First-principles data

PBEsol run on TiMoCu2 (Pmmm, no. 47) finished: near-Fermi-level density of states (DOS, window half-width ≈ 0.2 eV) = 0.978 states/eV per atom, ⟨vF⟩ = 3.667 10⁵ m/s, Voigt–Reuss–Hill shear modulus = 60.81 GPa, VRH-averaged elastic modulus E = 164.1 GPa, Drude plasma energy ħω_p averaged over directions = 6.201 eV, bulk resistivity × MFP, directional mean = 6.103 10⁻¹⁶ Ω m²
PBE run on OsO2 (P42/mnm, no. 136), under an applied pressure of 5 GPa finished: near-Fermi-level density of states (DOS, window half-width ≈ 0.2 eV) = 0.476 states/eV per atom
PBEsol+SOC run on B2 ScRu (Pm-3m) finished: near-Fermi-level density of states (DOS, window half-width ≈ 0.2 eV) = 0.913 states/eV per atom, ⟨vF⟩ = 5.154 10⁵ m/s
r2SCAN run on W3Nb (Pm-3m) finished: near-Fermi-level density of states (DOS, window half-width ≈ 0.2 eV) = 1.397 states/eV per atom, ⟨vF⟩ = 3.514 10⁵ m/s, Drude plasma energy ħω_p averaged over directions = 7.440 eV, bulk resistivity × MFP, directional mean = 4.940 10⁻¹⁶ Ω m²
r2SCAN run on B11 ZrAg, under an applied pressure of 3 GPa finished: near-Fermi-level density of states (DOS, window half-width ≈ 0.2 eV) = 0.527 states/eV per atom, ⟨vF⟩ = 5.173 10⁵ m/s, Drude plasma energy ħω_p averaged over directions = 4.598 eV, basal-plane Drude plasma energy ħω_p = 4.744 eV, bare c-axis plasma frequency ωp,c = 4.290 eV, bulk resistivity × MFP, directional mean = 13.04 10⁻¹⁶ Ω m²
PBEsol run on Nb2Hf2C3 (I4/mmm, no. 139), lattice parameters set to Nb2W2C3 values finished: near-Fermi-level density of states (DOS, window half-width ≈ 0.2 eV) = 0.565 states/eV per atom
r2SCAN run on RhCuAl4 (I422, no. 97) (remark: doubtful) finished: near-Fermi-level density of states (DOS, window half-width ≈ 0.2 eV) = 0.331 states/eV per atom
PBEsol run on Li5Cd2 (R-3m, no. 166) finished: near-Fermi-level density of states (DOS, window half-width ≈ 0.2 eV) = 0.433 states/eV per atom
LDA run on TaNbC (P3m1, no. 156) finished: near-Fermi-level density of states (DOS, window half-width ≈ 0.2 eV) = 0.323 states/eV per atom, ⟨vF⟩ = 3.374 10⁵ m/s
PBEsol run on B2 ScCu (Pm-3m) finished: near-Fermi-level density of states (DOS, window half-width ≈ 0.2 eV) = 0.680 states/eV per atom, ⟨vF⟩ = 4.825 10⁵ m/s, Drude plasma energy ħω_p averaged over directions = 5.247 eV, bulk resistivity × MFP, directional mean = 9.515 10⁻¹⁶ Ω m²
PBEsol run on half-Heusler TiNiSb finished: near-Fermi-level density of states (DOS, window half-width ≈ 0.2 eV) = 1.203 states/eV per atom, ⟨vF⟩ = 2.328 10⁵ m/s, Voigt–Reuss–Hill shear modulus = 63.82 GPa, VRH-averaged elastic modulus E = 166.2 GPa, C11 = 226.7 GPa, C12 = 96.32 GPa
r2SCAN run on MgCu2-type Al2La finished: near-Fermi-level density of states (DOS, window half-width ≈ 0.2 eV) = 0.561 states/eV per atom
PBE+D3(BJ) run on LaCu2 (P6/mmm, no. 191) finished: near-Fermi-level density of states (DOS, window half-width ≈ 0.2 eV) = 0.626 states/eV per atom, ⟨vF⟩ = 5.274 10⁵ m/s
PBEsol run on TaHfN (P4/nmm, no. 129) finished: near-Fermi-level density of states (DOS, window half-width ≈ 0.2 eV) = 0.461 states/eV per atom, Voigt–Reuss–Hill shear modulus = 84.70 GPa, VRH-averaged elastic modulus E = 225.5 GPa, C11 = 379.8 GPa, C12 = 178.4 GPa, C13 = 152.8 GPa
LDA run on TiTa2NbGe4 (I-4m2) finished: near-Fermi-level density of states (DOS, window half-width ≈ 0.2 eV) = 0.690 states/eV per atom
r2SCAN run on InBP2 (P3m1, no. 156) finished: near-Fermi-level density of states (DOS, window half-width ≈ 0.2 eV) = 0.045 states/eV per atom